DFT results

Formula; Space group; Case; Method; Remark; Result; experiment
Heusler GaNi2Zr(110) surface; -; 8.5 Å film; r2SCAN+SOC; -; near-Fermi-level density of states (DOS, window half-width ≈ 0.2 eV) 0.562 states/eV per atom; -
Al3Au3Se5S; Cm; -; r2SCAN+SOC; -; volume per atom 22 A^3/atom; -
Y2SiS; I4_1/amd; -; HSE06 hybrid DFT; -; "near-Fermi-level density of states (DOS, window half-width ≈ 0.4 eV) 0.156 states/eV per atom; VRH shear modulus G 55.23 GPa; polycrystalline Young's modulus (Hill) 134.0 GPa; elastic stiffness constant C11 192.7 GPa; elastic stiffness constant C12 24.34 GPa; elastic stiffness constant C13 22.59 GPa"; -
Y5Pt2Ag; I4/mcm; -; HSE06 hybrid DFT; -; near-Fermi-level density of states (DOS, window half-width ≈ 0.4 eV) 0.813 states/eV per atom; -
TbSeO3Cl(010) surface; Pnma; 7.0 Å film; r2SCAN meta-GGA; -; valence band maximum below the vacuum level 5.7 eV; -
2H-carborundum; P6_3mc; Ir incorporated on the Si sublattice, 4.17% Ir; DD-r2SCANH; doubtful: the run may have ended in a false, metastable or unconverged electronic or spin state; "calculated widest band gap in the vicinity of the Fermi level 1.844 eV; calculated gap between the highest occupied and lowest unoccupied levels 0.000 eV"; undoped SiC (2H, P63mc): band gap 3.2 eV
ZnAg2Ca3(100) surface; Cmmm; 10.2 Å film; HSE06 hybrid DFT; doubtful; near-Fermi-level density of states (DOS, window half-width ≈ 0.2 eV) 0.679 states/eV per atom; -
Ga2Al2NP3; P3m1; neutral P-on-Ga antisite (next to 1 N), 32-atom cell, from the pure elements; DFT-LDA; doubtful: it includes the strain energy of another functional's geometry; formation energy E_f 1.7 eV; -
Zn5HgS5Se; P3m1; Te incorporated on the S sublattice (site 5 of 5), 1 in 20; r2SCAN meta-GGA; -; ΔE_sub 1.2 eV; -
GaFe6Ge; P4/mmm; -; DFT (PBEsol); -; calculated energy gap 0.0 eV; -
Cd7S6Se; R3m; Te incorporated on the S sublattice (site 2 of 6), 1 in 18; r2SCAN meta-GGA; -; "cell parameter a 4.203 Å; c-axis lattice parameter 72.11 Å; average distance from the dopant site to its 4 nearest neighbors 2.782 Å; relative change in volume per atom 1.616 %"; -
K2C4N4IBr; C2/m; -; DSH; -; calculated energy gap 8.1 eV; -
tetraberyllium boride; P4/nmm; neutral antisite B on the Be sublattice (11-fold site), 40-atom cell, B-rich; DFT-LDA; -; formation energy E_f 1.0 eV; -
Ni2SrF6; C2/m; -; r2SCAN meta-GGA; -; total magnetic moment per atom 0.4 Bohr magnetons per atom; -
V2Ir3Zn; P4/mmm; neutral V vacancy, 24-atom cell; r2SCAN meta-GGA; -; near-Fermi-level density of states (DOS, window half-width ≈ 0.4 eV) 0.695 states/eV per atom; -
Au2YSi2; I4/mmm; Al incorporated on the Si sublattice, 1 in 10; r2SCAN meta-GGA; -; "cell parameter a 4.260 Å; c-axis lattice parameter 10.19 Å; average distance from the dopant site to its 5 nearest neighbors 2.518 Å; relative change in volume per atom 0.543 %"; -
NbTaTi(100) surface; I4mm; 6.5 Å film; MGGAC; doubtful: the cells may differ in a second way, such as a distortion that only some of them made, so their differences needn't come from the stated change; near-Fermi-level density of states (DOS, window half-width ≈ 0.2 eV) 1.087 states/eV per atom; -
CuDySi(11-20) surface; P6_3/mmc; 4.1 Å film; DFT (PBEsol); -; calculated energy gap 0.0 eV; -
AlCuPt2; P4/mmm; Ta incorporated on the Al sublattice, 1 in 8; optB88-vdW; doubtful: it includes the strain energy of another functional's geometry; ΔE_sub 0.7 eV; -
Hf3Ca2O8(100) surface; C2/m; 15.7 Å film; r2SCAN+rVV10; -; valence band maximum below the vacuum level 4.4 eV; -
ordered Hg0.4Zn0.6S(100) surface; Imm2; 7.8 Å film; r2SCAN meta-GGA; -; valence band maximum below the vacuum level 6.2 eV; -
Lu6In2O; Fm-3m; -; MACE-MPA-0 (machine-learned potential); -; ΔHf -0.9 eV/atom; -
Sc2Zr3N4; P-3m1; Bi substituting for Sc, 1 in 8; r2SCAN meta-GGA; -; "cell parameter a 3.254 Å; c-axis lattice parameter 13.21 Å; average distance from the dopant site to its 6 nearest neighbors 2.430 Å; relative change in volume per atom 2.430 %"; -
SnGe12Si3; P3m1; neutral Ge vacancy (site 5 of 12), 64-atom cell; DFT (PBEsol); doubtful; "net magnetic moment of the simulation cell (spin only) 0.220 μ_B; maximum local spin moment 0.036 μ_B"; -